Simulation summary

Calculations on Mn2TaSc2 (space group Cmmm) with PBEsol yield a lowest ω_opt(Γ) (< 0 if imaginary) of 31.67 cm⁻¹.